DFT results

## low-density a-InGaZnO$_4$ model with ρ = 4.75 g·cm⁻³, O atom (neighbours Zn at 1.92 Å (which has 4 O), In at 2.00 Å (4 O), In at 2.08 Å (5 O); 2.39 Å from the defect) at an O vacancy (charge +2; the missing O was bonded to 3 In; nearest metals In at 2.4 Å, In at 2.6 Å, In at 2.9 Å, Zn at 3.1 Å and In at 4.0 Å)
r2SCAN with a full core hole results
remark: such values missed their lab check; a learned potential made the glass
defect-induced shift of the same atom's O K-edge onset: -0.70 eV
defect-induced shift of the same atom's O K-edge absorption centroid: -0.34 eV

## PF$_3$ adsorbed on the Al/Ni termination of NiAl(110)
detailed balance with unit sticking on optB88-vdW//rev-vdW-DF2 results
remark: the same calculation in rev-vdW-DF2 missed its lab check on binding energies
log₁₀ of the desorption rate coefficient in s⁻¹ at 200 °C: 6.6
log₁₀ of the desorption rate coefficient in s⁻¹ at 300 °C: 8.3
log₁₀ of the desorption rate coefficient in s⁻¹ at 400 °C: 9.4

## GeBr$_3$⁺ formation from gas-phase GeFBr$_3$ (e⁻ + GeFBr$_3$ → GeBr$_3$⁺ + F + 2e⁻)
PBE0-D3(BJ)//ωB97X-D3(BJ) results
remark: not checked against measurements
E$_{th}$ (thermochemical, 0 K): 12.89 eV

## gas-phase dissociation RhH(chd)⁻ → Rh(chd) + H⁻, chd: 1,3-cyclohexadiene
ωB97M-V//ωB97X-D3(BJ) results
remark: not checked against measurements
dissociation energy D_0: 2.94 eV

## H$_3$O⁺-assisted cleavage of the Sc–O bond by HF in water for the Sc(OH)F(H$_2$O)-OSc(OH)$_2$(H$_2$O) cluster model of Sc$_2$O$_3$, 3 more waters included explicitly, 1 mol dm⁻³ etchant with its components already associated, metal first takes up the new ligand
PBE0-D3(BJ)/SMD//B3LYP-D4 results
remark: this method missed its lab check; the change with temperature is unreliable; the metal has fewer neighbors than in many solids, so may react far more easily than its film; the metal may hold too few waters; ωB97M-V's barriers on metals are below measured ones; forms with a further bridge, which can be much lower, were left out
per-bond log10 TST rate (rate in s⁻¹) for 1 M preassociated etchant at T = 80 °C: 6.6

## near-interface Ge dangling bond with three Ge back-bonds at GeO$_2$/Ge(001), 1.5 Å into the Ge from interface 2, total charge 0, reaction: Ge• + HF → Ge-F + H
LC-ωPBE results
remark: one path at one site in one model; the released atom ends up bonded, not free; more than one step, with one saddle converged; the reactants have a lower arrangement; not checked against measurements
forward barrier height: 1.08 eV

## gas-phase reaction ScMe3 + NH3 → ScMe2(NH2) + CH4
CCSD(T)//PBE0-D3(BJ) results
remark: not checked against measurements; the reactants first form a complex; the barrier from the reactants' complex may be much higher
Δ‡H (one step, 298 K, from separated reactants): -68.9 kJ/mol

## monoclinic HfO2 (P21/c), Au on Hf's site, net spin 0 μB at charge -1 and 1 μB at charge -2
DD-r2SCAN results
remark: such barriers missed their lab check, and real ones can be far lower
classical activation energy for electron capture at charge -1, from the CC diagram: 0.38 eV
E$_b$ (Marcus), electron capture, q = -1: 0.37 eV